Q: What does r²SCAN give for the (001) surface of AlTaO4 (Pbcn)?
A: The surface energy σ is 1.3 J/m2.

Task: estimate the r²SCAN result for the FeNiAl₂ (100) surface (P4/mmm).
Answer: surface energy σ 2.1 J/m2

Q: What does r2SCAN+rVV10 give for the (001) surface of BaLu2Sn2Se (Pmmn)?
A: The surface energy σ is 0.4 J/m2.

Task: estimate the r²SCAN result for the holmium digallide (112̄1) surface (P6/mmm).
Answer: surface energy σ 1.4 J/m2